Simulation summary

Compound	Symmetry	Functional	Volume per atom [Å³ per atom]
LaMnFeO6	P312	r²SCAN+U	12.2